Calculated properties

Within DD-PBE0, interstitial H in amorphous Sn-Zn oxide (Sn:Zn = 1:2) (154-atom sample no. 5, Fermi level at the conduction band minimum, against ½H2) (remark: a learned potential made the glass; not checked against measurements; includes a lasting rearrangement of the glass) is found to have a formation energy of the charge -1 defect at its most stable site as an OH group with two electrons trapped alongside of -1.26 eV.